When a surface Ru atom (bonded to 9 Ru, and to F of the adsorbate; level with the adsorbate-free surface's top heavy atom; one of 2 alike) beside intact adsorbed SF4 on bare Ru(0001) (coverage 0.99 per nm²) is calculated with r2SCAN+rVV10 (remark: at best metastable, as a reacted form is lower), the lower end of the Ru–Ru bond-length range is 2.57 angstrom, the maximum bond distance r_max(Ru–Ru) is 2.72 angstrom and the d(Ru–F_ads) is 2.18 angstrom.

We ran a collision-limit estimate on PBE0-D3(BJ) with Lindemann falloff on the gas-phase reaction cyclo[C(CH2CH3)(SiH3)CHCHCHCH] → EtCp + SiH3 (remark: not checked against measurements) and found that its common logarithm of an upper bound to k in s⁻¹ at 300 °C, N2 bath gas at 100 Pa is -5.0.